Simulation summary

Crystal; System; Functional; Remark; EB (bound if positive) relative to 3 separate interstitial H atoms at 4.1 Å in a-SiO2, for EF = E_VBM(a-InGaZnO4) [eV]
vacant Si site holding 3 added H near the interface between amorphous SiO2 and the amorphous InGaZnO4 beneath it; in the amorphous SiO2, 1.8 Å away from interface 1; r2SCAN; "one site in one model; includes a wider rearrangement of the stack; not checked against measurements"; 1.57